Calculated properties

formula; case; functional; remark; shortest Ti-N bond distance [angstrom]; maximum Ti–N bond length [angstrom]; surface–adsorbate Ti–O bond length [angstrom]
bare TiN(100); "surface Ti atom (bonded to 5 N, and to O of the adsorbate; 0.1 Å below the adsorbate-free surface's top heavy atom; one of 4 alike) beside the adsorbed product of the step W(CO)6 → W(CO)5* + CO*, coverage 0.86 per nm²"; r²SCAN+rVV10; "the program warned about the relaxation's electronic state; the product may have lower forms"; 2.07; 2.13; 2.21